r2SCAN meta-GGA run on 4H-SiC (P63mc), B on C's site next to F on C's site, 4H polytype, charge +2, Cs symmetry, atom: the defect's B, with 4 Si as neighbours finished: maximum eigenvalue of the atom's 3×3 on-site Hessian block (all other atoms frozen) = 32.2 eV/Å², self-force constant along the middle principal axis with the rest of the lattice frozen = 27.9 eV/Å², lowest eigenvalue of the single-atom Hessian (all other atoms frozen) = 18.7 eV/Å²
r²SCAN on r²SCAN+rVV10 geometries run on normal-density SiO2 continuous random network generated by bond switching, one H2O molecule, bottleneck of one cell, d(center–nearest atom) = 2.47 Å in the unperturbed host, guest–host d_min = 1.75 Å for H···O (remark: not checked against measurements; the glass is a bond-switching model; a lower path may be missing) finished: permeation energy barrier ΔE_perm (top of the easiest pathway through the glass, with the free gas as zero) = 0.07 eV, E_a for diffusion (highest transition state on the easiest route through the glass vs. the most stable site) = 0.42 eV
HSE06 hybrid DFT run on O-vacancy complex with 2 N in place of 2 neighboring O, near the interface between amorphous SiO2 and the amorphous InGaZnO4 beneath it, a-InGaZnO4 side of interface 1, d = 1.3 Å (remark: one site in one model; this method missed its lab check) finished: Fermi-contact term A_iso for Ga-69, atom of highest spin density, q = -1 = 2155.5 MHz
HSE06 on r²SCAN geometries run on amorphous In2O3, O atom (bonded to 4 In at 2.06 to 2.18 Å), sample 2, generated by quenching, no defect introduced (remark: such values missed their lab check; a learned potential made the glass) finished: C_Q(¹⁷O) = 1.51 MHz
PBEsol on rescaled r²SCAN geometries run on Ag (#225), freestanding 1.19 nm thick membrane with (111) surface orientation, made, 5-atomic-layer-thick film (remark: this method missed its lab check on elements' work functions) finished: Φ = 4.58 eV
r²SCAN+rVV10 run on H:Si(001)-2×1, band of the rock of SiH2 bonded to two Si (the higher in wavenumber of 2 such; one mode per cell) at the reacting site before the step H* + H* → H2(g) (with one atom from each of two neighbouring top atoms that aren't dimerised (SiH-H and SiH-H); each site atom also has an outer H), lateral cell size 2.4 nm² (remark: not checked against measurements; this method's intensities are noisy on Si and Ge, and weak ones by twofold or more; less sure, as it couples to atoms that were held) finished: absolute IR intensity A per cell (E-field perpendicular to the surface) = 0.3 km/mol
r²SCAN+rVV10 run on layered hexagonal (held flat) Al0.67Sc0.33N with Y on 12.5% of the cation sites, stress-free, one quasi-random Al26Sc16Y6N48 cell finished: average Bader charge per Al atom = 2.50 e, average Bader charge per Sc atom = 1.88 e, average Bader charge per Y atom = 1.95 e, average Bader charge per N atom = -2.22 e
PBEsol (partly with r²SCAN force constants) + T-matrix and Boltzmann transport run on GaN, Cu_i, charge state +1, free-carrier scattering neglected, defect concentration 1 × 10²⁰ cm⁻³ (remark: the same calculation in r2SCAN missed its lab check on dopants that give free carriers; the defect's scattering is probably a little low) finished: κ_L (⊥ c, 300 K) = 105 W/m-K, κ_ph(300 K) along c = 101 W/m-K
r²SCAN+rVV10 run on Ir(111) surface with a 1/4 ML (2×2) oxygen overlayer in fcc hollow sites, Xe atom (bonded to Ir of the surface) of reacted XeF2 (split into Xe (on Ir) and 2 × F (on Ir)), adsorbed at an areal density of 0.98/nm² (remark: other products may be lower) finished: distance from adsorbate Xe to the bonded surface Ir atom = 3.05 angstrom, height above the topmost non-hydrogen atom of the adsorbate-free surface = 1.8 angstrom
r²SCAN+rVV10//rev-vdW-DF2 run on dissociation step *CCHCHCCCO → *CCHCHCC + *CO on the (111) facet of Mo (remark: the same calculation in rev-vdW-DF2 missed its lab check; the barrier may be too low, as DFT didn't follow the whole path) finished: activation energy (E_a) relative to the adsorbed reactant state = 0.70 eV
binary-encounter-Bethe (BEB) theory on Hartree-Fock orbitals with an ωB97M-V threshold run on gaseous MgMe, name: methylmagnesium (remark: not checked against measurements) finished: electron-impact total ionization cross section (TICS) at 50 eV = 7.15 Å², electron-impact total ionization cross section (TICS) at 70 eV = 6.91 Å², electron-impact total ionization cross section (TICS) at 100 eV = 6.26 Å², electron-impact total ionization cross section (TICS) at 200 eV = 4.51 Å², electron-impact total ionization cross section (TICS) at 500 eV = 2.47 Å², electron-impact total ionization cross section (TICS) at 1000 eV = 1.46 Å²
DFT (PBEsol) run on β-Si3N4(0001) with 6.0 NH2 and 6.0 NH per nm², band of the rock of NH2 bonded to Si (5 modes per cell) at the reacting site before the step N-H* + Hf(NEtMe)4 → N-Hf(NEtMe)3* + HNEtMe, 1.5 nm² cell (remark: not checked against measurements; rough, from few k-points) finished: IR intensity per cell summed over both in-plane directions = 550 km/mol